Relaxed structures from a DFT study of interstitial O near the interface of SiO2 on Si(001)

They can include metastable forms and reference structures, such as a clean host or a free molecule. Learned potentials proposed many of the starting structures, and made any amorphous part.

A periodic cell (H6O87Si166, charge -2), relaxed in r2SCAN:
259
Lattice="12.1738 0 0 0 12.1738 0 -0.3008 0.1299 29.8115" pbc="T T T"
O 0.971 8.333 0.024
O 5.979 6.068 0.118
Si 9.373 11.254 0.089
O 3.829 1.394 0.217
Si 2.473 8.952 0.388
Si 2.278 0.923 0.531
O 10.426 10.089 0.474
Si 4.494 5.535 0.637
Si 11.728 7.68 0.63
Si 7.128 10.564 0.614
Si 5.316 1.928 0.673
Si 11.913 3.915 0.726
Si 7.469 6.616 0.678
Si 9.563 3.279 0.885
O 9.886 0.289 1.029
Si 2.337 10.984 1.678
Si 3.524 7.337 1.811
Si 6.13 0.083 1.909
Si 1.126 2.439 1.939
Si 7.207 8.593 1.93
Si 10.911 9.439 1.919
Si 8.42 4.962 2.037
Si 12.106 5.873 1.984
Si 4.842 3.729 2.072
Si 9.671 1.395 2.217
Si 4.186 11.571 3.141
Si 5.326 8.016 3.235
Si 0.521 10.428 3.158
Si 2.928 3.146 3.309
Si 1.771 6.65 3.255
Si 9.041 9.105 3.329
Si 7.808 0.698 3.432
Si 11.591 1.793 3.445
Si 6.652 4.288 3.418
Si 10.251 5.561 3.386
Si 1.127 8.56 4.54
Si 3.549 1.228 4.561
Si 5.995 6.19 4.641
Si 4.754 9.813 4.626
Si 10.88 3.688 4.694
Si 2.371 4.926 4.718
Si 8.442 10.973 4.671
Si -0.044 12.12 4.721
Si 7.207 2.487 4.794
Si 9.653 7.354 4.756
Si 1.781 0.622 6.019
Si 5.33 1.848 6.026
Si 0.524 4.32 6.045
Si 4.203 5.544 6.041
Si 11.521 7.986 6.017
Si 2.93 9.173 5.974
Si 6.592 10.383 6.014
Si 10.261 11.573 6.046
Si 9.066 3.085 6.081
Si 7.8 6.753 6.06
Si 5.979 0.036 7.386
Si 9.666 1.244 7.402
Si 1.141 2.47 7.37
Si 4.773 3.693 7.387
Si 8.425 4.919 7.414
Si -0.074 6.151 7.39
Si 3.565 7.371 7.381
Si 7.202 8.577 7.414
Si 10.875 9.771 7.419
Si 2.355 10.982 7.386
Si 7.815 0.66 8.74
Si 11.489 1.877 8.745
Si 2.95 3.099 8.747
Si 10.265 5.545 8.748
Si 6.596 4.293 8.764
Si 1.748 6.745 8.751
Si 5.383 7.96 8.775
Si 9.037 9.169 8.778
Si 0.524 10.412 8.761
Si 4.165 11.594 8.759
Si -0.087 0.073 10.119
Si 3.553 1.271 10.104
Si 7.225 2.482 10.124
Si 10.888 3.716 10.106
Si 2.361 4.92 10.121
Si 5.98 6.114 10.141
Si 9.628 7.327 10.138
Si 1.116 8.568 10.098
Si 4.777 9.788 10.13
Si 8.425 11.023 10.111
Si 1.728 0.686 11.486
Si 5.382 1.875 11.463
Si 9.056 3.134 11.474
Si 0.549 4.304 11.481
Si 4.16 5.517 11.529
Si 7.807 6.706 11.518
Si 11.467 7.952 11.462
Si 2.937 9.158 11.454
Si 6.601 10.425 11.477
Si 10.247 11.66 11.467
Si 5.985 0.081 12.848
Si 9.675 1.338 12.838
Si -0.058 6.129 12.822
Si 7.175 8.575 12.802
Si 10.815 9.793 12.771
Si 2.314 10.988 12.772
Si 1.164 2.507 12.899
Si 4.798 3.669 12.873
Si 8.437 4.894 12.932
Si 3.521 7.366 12.867
Si 8.978 9.229 14.132
Si 0.477 10.357 14.093
Si 4.117 11.576 14.139
Si 7.823 0.798 14.177
Si 11.481 1.952 14.247
Si 10.334 5.554 14.217
Si 5.361 8.002 14.183
Si 3.023 3.033 14.29
Si 6.575 4.273 14.303
Si 1.716 6.715 14.255
Si 8.353 11.104 15.434
Si -0.122 12.184 15.433
Si 5.973 6.204 15.528
Si 9.682 7.441 15.472
Si 1.019 8.568 15.549
Si 3.57 1.127 15.634
Si 2.475 4.905 15.605
Si 4.741 9.805 15.557
Si 10.915 3.774 15.686
Si 7.147 2.444 15.775
Si 7.913 6.679 16.747
Si 10.258 11.461 16.74
Si 1.759 0.117 16.822
Si 2.793 9.348 16.824
Si 6.413 10.968 16.759
Si 8.877 3.629 16.939
Si 11.238 8.477 16.911
Si 5.523 1.089 16.995
Si 0.687 4.367 16.998
Si 4.272 5.58 17
O 8.282 5.139 17.178
O 10.732 9.983 17.25
O 2.3 10.827 17.312
H 4.763 4.333 17.661
O 0.489 5.817 17.699
H 10.014 0.177 17.904
O 7.836 7.721 17.981
O 2.962 8.375 18.132
O 6.859 10.222 18.127
O 1.248 0.765 18.218
O 1.043 3.337 18.21
O 11.366 7.865 18.404
O 9.238 3.168 18.457
Si 4.093 7.297 18.634
O 5.45 8.142 18.766
Si 11.783 6.405 18.942
Si 6.951 8.772 18.892
O 10.476 5.469 19.042
Si 1.578 2.083 19.085
Si 4.61 1.342 19.214
O 3.193 2.177 19.246
Si 9.713 4.184 19.655
O 4.34 11.995 19.739
O 3.776 6.619 20.066
O 5.63 2.11 20.197
O 0.507 6.472 20.251
O 7.473 8.99 20.331
O 0.787 1.955 20.482
O 10.777 3.371 20.509
O 8.453 4.694 20.48
H 2.343 10.74 20.646
O 6.076 5.662 20.824
O 7.997 1.316 20.997
O 10.597 0.803 21.109
O 8.766 10.991 21.086
Si 3.633 11.297 21.053
Si 11.513 2.133 21.21
Si 4.703 6.333 21.381
Si 6.612 1.96 21.49
Si 9.116 0.275 21.608
Si 7.294 4.913 21.571
O 9.276 8.064 21.709
O 4.57 10.164 21.692
Si 0.646 7.034 21.778
Si 8.409 9.465 21.776
O 2.086 7.792 21.926
O 6.819 3.444 22.088
O 3.389 0.296 22.154
O 5.073 7.663 22.193
O 11.66 8.017 22.155
O 3.985 5.205 22.3
H 2.029 8.554 22.509
O 5.878 1.051 22.631
Si 5.449 9.179 22.636
O 11.741 2.595 22.741
O 0.68 5.67 22.677
O 6.984 9.544 22.658
O 7.72 5.768 22.865
O 3.874 2.646 23.138
Si 10.314 8.424 23.074
O 9.011 0.575 23.209
Si 4.347 1.105 23.174
O 9.975 4.573 23.202
O 9.437 9.821 23.16
Si 3.844 4.198 23.55
Si 9.016 5.734 23.839
Si 10.962 3.483 23.859
O 9.8 7.101 24.031
Si 1.031 5.268 24.189
O 4.964 9.354 24.208
O 2.425 4.464 24.262
O 11.45 8.991 24.337
O 11.277 0.196 24.475
Si 9.822 0.891 24.544
O 4.225 0.427 24.653
O 5.016 4.456 24.655
O 10.069 2.482 24.757
O -0.107 4.257 24.761
O 1.673 11.957 24.96
O 1.144 6.587 25.101
O 4.805 6.999 25.175
O 8.507 5.174 25.293
Si 5.447 8.457 25.462
O 7.069 8.424 25.642
Si 0.19 12.096 25.617
Si 3.071 12.242 25.729
Si 4.958 5.548 25.845
O 9.023 0.418 25.857
Si 11.222 9.302 25.859
O 9.635 9.364 26.215
O -0.242 10.719 26.367
Si 1.119 7.338 26.52
O 2.288 8.469 26.503
O 0.306 1.276 26.572
Si 8.099 9.218 26.611
O 2.907 1.355 26.721
Si 7.803 5.048 26.714
O 6.301 5.645 26.731
O 3.318 10.975 26.704
O 3.707 5.165 26.786
O -0.271 8.11 26.792
O 7.465 10.702 26.833
O 4.834 8.942 26.898
Si 8.276 12.06 27.15
O 7.542 3.507 27.151
Si 3.335 9.45 27.231
Si 1.551 1.889 27.435
O 1.749 3.507 27.632
O 1.43 6.181 27.65
O 7.265 0.995 27.761
Si 2.496 4.958 27.815
O 8.72 5.829 27.818
O 8.127 8.443 28.051
Si 7.307 2.489 28.367
O 9.33 11.747 28.35
Si 8.729 7.138 28.793
O 3.019 9.387 28.835
O 1.281 1.185 28.884
H -0.157 4.29 29.132
O 5.909 2.614 29.216
H 6.021 10.477 29.197
O 3.182 5.091 29.293
O 10.255 7.41 29.349
O 8.558 2.763 29.359

A periodic cell (H6O87Si166, charge -2), relaxed in r2SCAN:
259
Lattice="12.1738 0 0 0 12.1738 0 -0.3008 0.1299 29.8115" pbc="T T T"
O 5.958 6.071 0.105
Si 9.376 11.258 0.085
O 3.823 1.381 0.22
Si 2.488 8.94 0.391
Si 2.268 0.919 0.52
O 10.425 10.088 0.46
Si 4.466 5.545 0.622
Si 7.457 6.617 0.642
Si 11.739 7.677 0.61
Si 7.128 10.57 0.605
Si 5.302 1.918 0.693
Si 11.911 3.908 0.723
Si 9.564 3.278 0.893
O 9.89 0.29 1.025
Si 2.331 10.978 1.666
Si 3.518 7.333 1.826
Si 6.124 0.074 1.915
Si 1.119 2.43 1.935
Si 7.206 8.59 1.91
Si 10.913 9.432 1.903
Si 8.412 4.971 2.018
Si 12.105 5.872 1.971
Si 4.823 3.736 2.059
Si 9.668 1.391 2.219
Si 0.518 10.421 3.149
Si 4.177 11.562 3.136
Si 5.329 8.014 3.229
Si 2.919 3.142 3.304
Si 1.762 6.643 3.257
Si 9.04 9.098 3.313
Si 7.806 0.691 3.43
Si 11.588 1.787 3.444
Si 6.643 4.291 3.399
Si 10.246 5.561 3.371
Si 1.12 8.555 4.536
Si 3.544 1.223 4.554
Si 5.992 6.185 4.634
Si 4.75 9.807 4.62
Si 10.873 3.686 4.684
Si 2.361 4.918 4.716
Si 9.649 7.35 4.747
Si 8.441 10.963 4.662
Si -0.048 12.111 4.715
Si 7.201 2.489 4.78
Si 1.776 0.616 6.013
Si 5.327 1.844 6.014
Si 0.514 4.314 6.042
Si 4.197 5.538 6.032
Si 11.515 7.981 6.013
Si 2.925 9.165 5.966
Si 6.59 10.376 6.006
Si 10.258 11.564 6.041
Si 9.06 3.082 6.072
Si 7.797 6.745 6.052
Si 9.662 1.238 7.393
Si 1.134 2.463 7.364
Si 4.768 3.687 7.378
Si 8.422 4.913 7.408
Si 12.092 6.146 7.386
Si 3.559 7.363 7.373
Si 7.197 8.568 7.406
Si 10.87 9.765 7.416
Si 2.35 10.974 7.378
Si 5.978 12.205 7.374
Si 7.812 0.651 8.731
Si 11.484 1.869 8.742
Si 2.944 3.093 8.737
Si 10.26 5.536 8.747
Si 1.743 6.739 8.745
Si 4.162 11.588 8.745
Si 6.59 4.285 8.755
Si 5.378 7.951 8.764
Si 9.032 9.157 8.772
Si 0.52 10.406 8.756
Si -0.087 0.066 10.118
Si 3.548 1.262 10.092
Si 7.219 2.473 10.113
Si 10.884 3.707 10.106
Si 2.358 4.914 10.114
Si 5.972 6.106 10.132
Si 9.622 7.317 10.137
Si 1.111 8.561 10.093
Si 4.772 9.78 10.114
Si 8.42 11.011 10.101
Si 5.375 1.867 11.45
Si 2.935 9.155 11.443
Si 1.732 0.68 11.486
Si 9.046 3.123 11.467
Si 0.551 4.296 11.477
Si 4.154 5.512 11.524
Si 7.797 6.694 11.512
Si 11.464 7.939 11.46
Si 6.592 10.412 11.463
Si 10.243 11.644 11.457
Si 5.974 0.068 12.829
Si 9.664 1.319 12.823
Si -0.055 6.119 12.822
Si 7.162 8.564 12.792
Si 10.815 9.782 12.768
Si 2.32 10.98 12.773
Si 1.173 2.505 12.899
Si 4.791 3.658 12.862
Si 8.421 4.879 12.927
Si 3.516 7.368 12.857
Si 8.969 9.213 14.116
Si 0.483 10.344 14.091
Si 4.124 11.57 14.145
Si 7.806 0.775 14.157
Si 11.477 1.935 14.217
Si 10.327 5.53 14.199
Si 5.352 7.996 14.181
Si 3.031 3.039 14.303
Si 6.556 4.254 14.302
Si 1.721 6.718 14.255
Si 9.681 7.422 15.445
Si 8.346 11.088 15.419
Si -0.115 12.18 15.412
Si 5.939 6.188 15.524
Si 3.576 1.121 15.641
Si 2.508 4.931 15.614
Si 1.034 8.569 15.562
Si 4.753 9.8 15.568
Si 10.903 3.738 15.657
Si 7.124 2.403 15.76
Si 7.906 6.625 16.692
Si 10.256 11.469 16.704
Si 1.751 0.128 16.82
Si 2.81 9.361 16.847
Si 6.435 10.941 16.785
Si 8.86 3.569 16.909
Si 0.675 4.377 16.928
Si 11.223 8.483 16.879
Si 5.52 1.053 17.024
O 8.239 5.074 17.093
Si 4.28 5.613 17.074
O 10.715 9.989 17.219
O 2.296 10.843 17.315
O 0.381 5.832 17.58
H 4.77 4.334 17.671
H 10.007 0.185 17.868
O 7.838 7.639 17.959
O 3.033 8.414 18.148
O 1.218 0.803 18.196
O 1.06 3.383 18.156
O 6.936 10.189 18.155
O 9.176 3.126 18.445
O 11.289 7.867 18.372
Si 11.667 6.368 18.84
Si 4.116 7.331 18.756
O 10.325 5.471 18.862
O 5.496 8.182 18.882
Si 7.01 8.711 18.857
Si 1.573 2.132 19.042
Si 4.578 1.314 19.242
O 3.184 2.182 19.216
Si 9.61 4.22 19.597
O 4.276 11.984 19.791
O 5.595 2.095 20.214
O 0.309 6.327 20.182
O 3.717 6.718 20.159
O 7.816 8.906 20.23
O 0.773 2.073 20.437
O 8.347 4.747 20.397
O 10.729 3.507 20.488
H 2.094 11.005 20.632
O 5.958 5.776 20.762
O 7.977 1.419 21.023
O 10.602 0.96 21.095
O 8.877 11.152 21.144
Si 3.446 11.321 21.073
Si 11.521 2.297 21.173
Si 6.565 2.038 21.515
Si 7.143 5.004 21.466
Si 9.145 0.483 21.627
Si 4.547 6.502 21.63
Si 0.421 7.109 21.633
Si 8.098 9.79 21.566
O 1.375 8.319 21.705
O 4.2 10.028 21.651
O 11.021 7.51 21.974
O 5.629 7.791 22
O 6.799 3.518 22.069
O 3.411 0.296 22.225
H 2.649 7.701 22.238
O 4.355 4.94 22.296
O 6.701 10.149 22.275
Si 5.336 9.268 22.52
O 0.7 5.794 22.603
O 3.384 7.131 22.644
O 9.043 9.056 22.634
O 5.898 1.106 22.674
O 11.769 2.71 22.711
O 7.722 5.832 22.752
O 9.064 0.656 23.244
O 9.935 4.579 23.238
Si 10.267 8.184 23.202
Si 4.378 1.072 23.254
O 3.841 2.57 23.373
Si 3.934 4.165 23.604
Si 8.876 5.643 23.844
Si 11.037 3.586 23.864
Si 1.131 5.397 24.078
O 5.056 9.398 24.139
O 2.49 4.563 24.208
O 9.624 7.036 24.172
O 11.24 9.075 24.176
O 11.317 0.242 24.432
Si 9.894 0.995 24.576
O 4.318 0.323 24.712
O -0.029 4.399 24.7
O 10.199 2.56 24.809
O 5.028 4.402 24.812
O 1.736 11.978 24.942
O 1.191 6.692 25.036
O 4.889 7 25.134
O 8.295 5.085 25.252
Si 5.461 8.478 25.392
O 7.087 8.474 25.611
Si 0.249 12.129 25.558
Si 11.183 9.342 25.77
Si 3.119 12.235 25.757
O 9.086 0.478 25.87
Si 4.938 5.588 25.889
O 9.605 9.449 26.106
O -0.217 10.713 26.226
O 0.338 1.274 26.55
Si 1.104 7.359 26.475
O 11.848 8.121 26.624
O 2.244 8.504 26.577
Si 8.089 9.265 26.596
O 2.938 1.375 26.714
Si 7.719 5.063 26.737
O 3.635 5.324 26.799
O 4.825 8.966 26.823
O 7.478 10.757 26.805
O 3.283 10.994 26.783
O 6.239 5.693 26.853
Si 8.303 12.102 27.145
O 7.493 3.531 27.197
Si 3.346 9.453 27.252
Si 1.577 1.907 27.419
O 1.753 3.528 27.61
O 1.318 6.19 27.616
O 8.728 5.871 27.74
O 7.277 1.014 27.756
Si 2.434 5.01 27.804
O 8.185 8.49 28.023
O 9.346 11.754 28.344
Si 7.295 2.494 28.395
Si 8.737 7.151 28.756
O 1.287 1.204 28.866
O 3.091 9.352 28.868
H -0.166 4.273 29.125
O 5.902 2.598 29.242
H 6.028 10.488 29.181
O 3.114 5.142 29.291
O 10.264 7.408 29.322
O 8.561 2.756 29.367
O 0.682 8.46 29.808

A periodic cell (H6O87Si166), relaxed in r2SCAN:
259
Lattice="12.1738 0 0 0 12.1738 0 -0.3008 0.1299 29.8115" pbc="T T T"
O 0.973 8.332 0.002
O 5.984 6.068 0.106
Si 9.365 11.25 0.109
O 3.821 1.393 0.209
Si 2.469 8.951 0.406
Si 2.271 0.926 0.536
O 10.427 10.092 0.477
Si 4.498 5.547 0.647
Si 11.735 7.68 0.633
Si 7.121 10.565 0.63
Si 5.299 1.925 0.699
Si 11.917 3.911 0.73
Si 7.47 6.617 0.678
Si 9.569 3.286 0.892
O 9.882 0.31 1.005
Si 2.332 10.985 1.681
Si 3.527 7.339 1.823
Si 6.122 0.081 1.923
Si 1.125 2.436 1.946
Si 7.211 8.59 1.934
Si 10.915 9.435 1.923
Si 8.424 4.965 2.038
Si 12.111 5.87 1.982
Si 4.834 3.734 2.079
Si 9.669 1.396 2.215
Si 4.182 11.563 3.147
Si 5.332 8.01 3.242
Si 0.523 10.42 3.163
Si 2.926 3.141 3.317
Si 1.773 6.642 3.259
Si 9.048 9.095 3.331
Si 7.813 0.691 3.433
Si 11.59 1.783 3.446
Si 6.655 4.285 3.416
Si 10.257 5.556 3.387
Si 1.132 8.551 4.542
Si 3.552 1.221 4.564
Si 6 6.181 4.644
Si 4.758 9.806 4.629
Si 10.884 3.679 4.693
Si 2.371 4.919 4.723
Si 8.449 10.964 4.67
Si -0.041 12.112 4.722
Si 7.214 2.481 4.792
Si 9.659 7.345 4.76
Si 1.786 0.611 6.019
Si 5.338 1.836 6.022
Si 0.527 4.307 6.048
Si 4.208 5.531 6.041
Si 11.529 7.973 6.02
Si 2.936 9.159 5.973
Si 6.601 10.371 6.012
Si 10.268 11.559 6.047
Si 9.073 3.074 6.08
Si 7.807 6.739 6.061
Si 9.676 1.231 7.399
Si 1.149 2.457 7.369
Si 4.782 3.679 7.383
Si 8.434 4.905 7.414
Si -0.068 6.137 7.392
Si 3.572 7.357 7.38
Si 7.21 8.562 7.411
Si 10.884 9.758 7.418
Si 2.362 10.967 7.382
Si 5.991 12.197 7.38
Si 7.827 0.641 8.735
Si 11.5 1.859 8.745
Si 2.961 3.081 8.742
Si 10.275 5.525 8.75
Si 1.757 6.729 8.749
Si 4.177 11.575 8.749
Si 6.605 4.275 8.76
Si 5.393 7.942 8.769
Si 9.047 9.148 8.773
Si 0.535 10.396 8.759
Si -0.071 0.055 10.119
Si 3.566 1.247 10.094
Si 7.237 2.461 10.116
Si 10.901 3.694 10.106
Si 2.376 4.901 10.114
Si 5.99 6.096 10.134
Si 9.64 7.308 10.136
Si 1.126 8.551 10.095
Si 4.789 9.768 10.12
Si 8.439 11.001 10.102
Si 5.395 1.847 11.448
Si 2.951 9.139 11.446
Si 1.749 0.662 11.484
Si 9.067 3.104 11.468
Si 0.569 4.28 11.474
Si 4.173 5.497 11.523
Si 7.818 6.682 11.509
Si 11.481 7.929 11.46
Si 6.615 10.4 11.465
Si 10.261 11.629 11.459
Si 9.683 1.3 12.827
Si -0.033 6.105 12.812
Si 7.192 8.552 12.791
Si 10.832 9.77 12.772
Si 2.336 10.963 12.773
Si 6 12.226 12.833
Si 1.188 2.485 12.893
Si 4.809 3.639 12.852
Si 8.45 4.867 12.918
Si 3.534 7.349 12.859
Si 8.992 9.202 14.127
Si 0.501 10.328 14.093
Si 4.145 11.552 14.137
Si 7.833 0.75 14.169
Si 11.499 1.907 14.217
Si 10.356 5.518 14.191
Si 5.378 7.982 14.169
Si 3.05 3.012 14.288
Si 6.585 4.226 14.277
Si 1.737 6.697 14.254
Si 9.721 7.407 15.446
Si 8.369 11.068 15.449
Si -0.096 12.157 15.424
Si 5.981 6.162 15.485
Si 3.594 1.103 15.631
Si 10.926 3.72 15.642
Si 2.507 4.89 15.605
Si 1.052 8.548 15.561
Si 4.776 9.783 15.559
Si 7.157 2.4 15.755
Si 7.939 6.597 16.658
Si 10.284 11.443 16.729
Si 1.781 0.102 16.812
Si 2.831 9.349 16.826
Si 6.439 10.93 16.794
Si 8.896 3.564 16.899
Si 0.684 4.328 16.934
Si 11.255 8.467 16.896
Si 5.542 1.059 17.002
Si 4.311 5.575 17.009
O 8.304 5.076 17.149
O 10.739 9.964 17.267
O 2.325 10.82 17.329
O 0.413 5.785 17.615
H 4.801 4.346 17.705
H 10.042 0.158 17.897
O 7.827 7.63 17.916
O 1.271 0.764 18.211
O 1.023 3.35 18.2
O 3.058 8.41 18.16
O 6.875 10.162 18.194
O 9.245 3.118 18.439
O 11.356 7.852 18.409
Si 4.128 7.286 18.659
Si 7.008 8.674 18.83
Si 11.732 6.357 18.857
O 10.397 5.479 19.031
O 5.515 8.078 18.982
Si 1.581 2.097 19.051
Si 4.607 1.374 19.198
O 3.192 2.212 19.241
Si 9.674 4.159 19.615
O 4.326 12.043 19.785
O 3.718 6.612 20.086
O 5.618 2.159 20.196
O 0.458 6.361 20.186
O 7.826 8.803 20.216
O 8.399 4.65 20.448
O 0.781 1.972 20.456
O 10.755 3.411 20.519
H 2.15 10.991 20.583
O 6.062 5.722 20.825
Si 3.478 11.405 21.034
O 10.582 0.857 21.134
O 7.994 1.469 21.071
O 8.697 11.136 21.129
Si 11.53 2.182 21.188
Si 4.669 6.349 21.379
Si 6.549 2.037 21.513
Si 7.265 4.933 21.542
Si 8.118 9.682 21.542
Si 9.096 0.433 21.643
O 1.821 8.034 21.628
Si 0.571 6.946 21.674
O 4.254 10.15 21.681
O 6.739 3.517 22.14
O 11.38 7.705 22.066
O 3.327 0.372 22.181
O 5.017 7.705 22.175
O 3.986 5.242 22.34
O 6.735 9.775 22.355
O 9.222 9.031 22.511
O 5.852 1.071 22.625
Si 5.224 9.249 22.588
O 11.771 2.623 22.727
O 0.823 5.712 22.674
O 7.784 5.849 22.777
H 1.383 9.358 22.935
O 1.888 8.533 23.006
Si 4.325 1.134 23.195
O 3.894 2.684 23.175
O 9.97 4.562 23.195
Si 10.412 8.243 23.232
O 9.015 0.523 23.26
Si 3.872 4.229 23.593
Si 10.991 3.491 23.848
Si 8.967 5.647 23.861
O 9.777 7.026 24.095
Si 1.077 5.293 24.21
O 11.299 9.161 24.245
O 4.966 9.423 24.189
O 2.454 4.486 24.316
O 11.281 0.222 24.468
Si 9.829 0.922 24.588
O 4.226 0.433 24.66
O 10.079 2.51 24.748
O -0.098 4.3 24.729
O 5.039 4.499 24.692
O 1.676 11.971 24.961
O 1.106 6.62 25.104
O 4.803 7.041 25.123
O 8.403 5.118 25.27
Si 5.423 8.499 25.442
O 7.051 8.487 25.6
Si 0.204 12.157 25.617
Si 3.075 12.266 25.747
O 9.042 0.433 25.887
Si 4.942 5.615 25.862
Si 11.168 9.379 25.861
O 9.572 9.421 26.091
O -0.26 10.755 26.324
Si 1.103 7.37 26.525
O 2.24 8.524 26.509
O 0.308 1.324 26.561
Si 8.056 9.258 26.618
O 2.901 1.392 26.708
Si 7.751 5.072 26.742
O 6.281 5.74 26.749
O 11.848 8.138 26.668
O 3.304 11 26.721
O 3.668 5.27 26.776
O 7.439 10.744 26.819
O 4.807 8.963 26.872
O 7.463 3.547 27.177
Si 8.264 12.087 27.183
Si 3.316 9.475 27.253
Si 1.558 1.932 27.449
O 1.751 3.553 27.608
O 1.388 6.221 27.653
O 7.263 1.032 27.76
Si 2.479 5.009 27.829
O 8.732 5.871 27.762
O 8.163 8.465 28.021
Si 7.286 2.516 28.401
O 9.319 11.721 28.352
Si 8.739 7.149 28.793
O 3.022 9.385 28.844
O 1.28 1.211 28.875
H -0.158 4.279 29.133
O 5.895 2.618 29.241
H 6.032 10.478 29.199
O 8.565 2.796 29.344
O 3.175 5.128 29.288
O 10.27 7.425 29.321
